| formula | space group | case | theory | valence band maximum below the vacuum level [eV] |
|---|---|---|---|---|
| AuKS3(0 0 1) surface | C2/c | 13.8 Å thick layer | PBEsol | 4.92 |
| O3-nickel dioxide | - | nanosheet, number of layers: 1 | HSE12 | 10.21 |